crystal, space group, system, functional, remark, ω_max(Γ) [1/cm]
CsScCdI6, P312, -, LDA, without LO-TO splitting, 228
Co2HfSi2, I4/mmm, +1.2% shear strain between [100] and [001], MACE-MPA-0 (machine-learned potential), without LO-TO splitting, 484